Simulation summary

formula & case & method & remark & average effective coordination number (ECN) of aluminum atoms & average Al bond length [Å] & mean QTAIM charge of Al [e] & mean number of cations bound to F & average F bond length [Å] & mean QTAIM charge of F [e] \\
\hline
freestanding (001)-oriented HfO$_{2}$ thin film 6 cation layers thick, cut from the ferroelectric orthorhombic Pca2_1 phase & polar axis c, 1×2 cell, with 2 × (OH⁻ added on the positive face and H⁺ added on the negative face), doped with 1 Al for Hf and 1 F for O per 52 Å² cell, dopants in the outermost cation layer at the polarization's negative face & r2SCAN+rVV10 & not checked against measurements & 4.8 & 1.873 & 2.50 & 1 & 1.940 & -0.73 \\